Calculated properties

| Formula | Space group | System | Functional | Remark | Result |
|---|---|---|---|---|---|
| GaInO3 | R3c | +1.5% biaxial strain in the (0001) plane | WC | - | electron effective mass 0.15 m_e |
| cubic KMnF3 | - | - | r²SCAN | - | calculated band gap 3.38 eV |
| HfTiNb2N4 | P2/m | uniaxial strain ε = +1% along [001] | rev-vdW-DF2 | - | density of states within about 0.2 eV of the Fermi level 0.399 states/eV per atom; energy relative to the unstrained cell 1.180 meV/atom; uniaxial stress, positive in tension 3.508 GPa |
| InAlO3 | R32 | - | PBE+D3(BJ) | - | calculated smallest direct gap 2.547 eV |
| Rb4VS4 | P-43m | -1% biaxial strain in the (110) plane | GGA-PBE | - | density 2.901 g/cm³; mean distance to the nearest neighbour 2.727 Å; shortest distance from V to its first shell of neighbours 2.248 Å; longest distance from V to its first shell of neighbours 2.248 Å; strain normal to the (110) plane 0.864 % |
| Ni3Sb | Pm-3m | - | r²SCAN | - | density of states within about 0.2 eV of the Fermi level 0.854 states/eV per atom; mean Fermi velocity 2.758 10⁵ m/s; shear modulus (Hill average) 66.53 GPa; Young's modulus (Hill average) 178.4 GPa; elastic constant C11 265.1 GPa; elastic constant C12 147.7 GPa |
| AlBN2 | Cm | - | HSE06@PBE | - | calculated smallest direct gap 4.846 eV |
| cubic SrSnO3 | - | - | CHGNet 0.3.0 (machine-learned potential) | - | lowest optical phonon at the zone centre (negative if imaginary) -71.05 cm⁻¹ |
| MoReS3Se | - | two-dimensional structure, uniaxially strained by +1.5% along a shortest lattice vector | GGA-PBEsol | - | transverse strain in the plane -0.216 % |
| Ti2Nb2VN5 | R3m | - | MACE-MPA-0 (machine-learned potential) | without LO-TO splitting | highest zone-center phonon 559 cm-1 |
| Co2PF | R-3m | - | GGA-PBEsol | - | density of states within about 0.2 eV of the Fermi level 0.711 states/eV per atom; mean Fermi velocity 2.651 10⁵ m/s |
| MgSnZn2O4 | P-42m | pressurized to 12 GPa | GGA-PBE | - | lowest optical phonon at the zone centre (negative if imaginary) 72.99 cm⁻¹ |